Simulation summary

formula; space group; functional; remark; result
tetragonal Nb2CrMn5B2; P4/mbm; r²SCAN; -; "niobium electric field gradient (V_zz) 4.57 ×10²¹ V/m²; η of the EFG at Nb 0.81; size of the Nb NMR quadrupolar coupling C_Q 35.4 MHz; highest Nb NQR frequency 5.57 MHz; chromium electric field gradient (V_zz) -0.18 ×10²¹ V/m²; η of the EFG at Cr 0.00"
CrZrO4; P1; r²SCAN+U; -; "d_NN(Cr–O) 1.79 angstrom; d_NN(Zr–O) 2.02 angstrom"
rhombohedral CrPu(BO3)2; R-3; r²SCAN+U; -; "energy above the ground-state hull 10 meV atom⁻¹; theoretical density 6.38 g cm⁻³; formation energy E_f calculated with spin–orbit coupling (SOC) -2.863 eV/atom"
triclinic BiVS2; P-1; r²SCAN; metallic, and in good metals electrons carry most of the heat; "B/G 3.17; longitudinal sound velocity 3.84 km/s; S-wave velocity V_S 1.81 km/s; average sound velocity 2.04 km/s; θ_Debye 217 K; κ_ph,min 0.53 W/m·K"